First-principles data

formula & space group & system & method & remark & result & observed \\
\hline
full-Heusler GaCo2V & - & Al replacing Co, 1 of 16 replaced & r²SCAN & - & DOS within ~0.4 eV of EF 0.352 states/eV per atom; DOS spin polarization near EF 70.22 %; total spin moment per cell 16 Bohr magnetons; largest local spin magnetic moment μ_spin 1.216 Bohr magnetons & - \\
orthorhombic MoVB2 & Pmc21, orthorhombic & - & SCAN+rVV10 & - & DOS within ~0.4 eV of EF 0.436 states/eV per atom; formation energy referenced to the Pnma phases of VB and MoB -25.20 meV per atom & - \\
rhombohedral Ga7P6Sb & R3m, rhombohedral & neutral Sb on the Ga site (site 4 of 7), periodic cell with 42 atoms & HSE & doubtful & computed largest eigenvalue gap in the neighborhood of the Fermi level 0.435 eV & - \\
2H-YCuO2 & P63/mmc & Ge substituting for Cu, 1 in 8 & HISS & doubtful & computed largest eigenvalue gap in the neighborhood of the Fermi level 1.202 eV & undoped YCuO2 (phase not stated): optical gap 3.5 eV \\
Cd2ZnSSe2 & Cmc21 & (110) surface, 18.6 Å film & HISS & - & computed Eg 2.07 eV & - \\
PdCuF6 & R-3 & Au substituting for Cu, 1 in 4 & GGA-PBEsol & - & energy of substitution 2.51 eV & - \\
NiYb2BaO5 & - & (100) slab, thickness ≈ 7 Å & MGGAC & 4f levels left out & computed Eg 1.43 eV & - \\
orthorhombic Ru6TaHf5 & Immm, orthorhombic & neutral missing Hf atom (site 3 of 3), periodic cell with 24 atoms & MS0 & - & DOS within ~0.4 eV of EF 0.240 states/eV per atom & - \\
orthorhombic ordered Sn0.25Ge0.375Si0.375 & Amm2, orthorhombic & As replacing Sn, 1 of 8 replaced & optB88-vdW & doubtful: it includes the strain energy of another functional's geometry & energy of substitution 0.27 eV & - \\
tetragonal Al8CoLa2 & P4/mmm, tetragonal & neutral missing Al atom (site 3 of 3), periodic cell with 33 atoms & GGA-PBEsol & - & DOS within ~0.4 eV of EF 0.428 states/eV per atom & - \\
tetragonal Sn2Co & I4/mcm, tetragonal & Cu replacing Co, 1 of 8 replaced & r2SCAN+rVV10 & - & energy of substitution 0.22 eV & - \\
monoclinic BiSnAg2Te4 & P2/m, monoclinic & Si replacing Bi, 1 of 4 replaced & r²SCAN & doubtful & DOS within ~0.4 eV of EF 0.288 states/eV per atom & - \\
tetragonal MoW4Ta3 & P4/mmm, tetragonal & - & PET-OMAD-S (machine-learned potential) & - & G_Hill 78.07 GPa; modulus of elasticity (Hill average) 211.6 GPa; elastic constant C11 356.2 GPa; elastic constant C12 191.0 GPa; elastic constant C13 188.0 GPa; elastic constant C33 349.6 GPa & - \\
trigonal Ni2YCaAs2 & P-3m1, trigonal & Na replacing Ca, 1 of 4 replaced & GGA-PBEsol & - & DOS within ~0.4 eV of EF 0.606 states/eV per atom & - \\
In2S5 & C2/m & - & rev-vdW-DF2 & - & electron effective mass 0.29 m_0 & - \\
LaTaO4 & I41/a & - & vdW-DF2 & - & computed Eg 4.29 eV & - \\
Hg2Zn5Te7 & I-4m2 & neutral Te-on-Zn antisite (site 2 of 3), 28-atom cell & HSE & - & computed largest eigenvalue gap in the neighborhood of the Fermi level 0.891 eV; computed E_gap (HOMO-LUMO) 0.891 eV & - \\
tetragonal K2SBrCl5 & I4mm, tetragonal & - & WC & - & harmonic mean of the directional hole effective masses 1.678 m_0; formation energy referenced to the Fm-3m phases of K2SCl6 and K2SBr6 3.557 meV per atom & - \\
orthorhombic PdNaKS2 & Cmc21, orthorhombic & - & PET-OMat-S (machine-learned potential) & without LO-TO splitting & highest optical phonon frequency at Γ 316 cm^-1 & - \\
trigonal ordered GaTe0.5Se0.5 & P3m1, trigonal & free-standing 2D crystal, 2 monolayers & r2SCAN+D3(BJ) & doubtful & ionization potential 5.02 eV & - \\
monoclinic Pb3SeSTe & C2/c, monoclinic & - & PET-OMAD-S (machine-learned potential) & - & volume 29.2 A^3/atom & - \\
monoclinic InLa8Mg2 & C2/m, monoclinic & - & r²SCAN & - & volume 34.3 A^3/atom & - \\
Cd4S3Se & C2/m & Cl substituting for S (site 2 of 2), 1 in 12 & AM05 & doubtful: it includes the strain energy of another functional's geometry & energy of substitution -0.84 eV & - \\
tetragonal SnCu2Au2Sb & I4mm, tetragonal & (100) surface plane, thickness t = 6.2 Å & r²SCAN & doubtful & DOS within ~0.2 eV of EF 0.355 states/eV per atom & - \\